Computed values

When a free-standing (110) film of 8 cation layers cut from monoclinic (P21/c) Hf0.5Zr0.5O2 (Hf and Zr in alternate planes, with 1 × (O replaced by 2 Cl) on each face per 38 Å² cell) is calculated with r2SCAN+rVV10 (remark: not checked against measurements), the average cation Bader charge in cation layer 7 (counted from the surface with the higher vacuum level) is 2.65 e and the average cation Bader charge in cation layer 8 (counted from the surface with the higher vacuum level) is 2.59 e.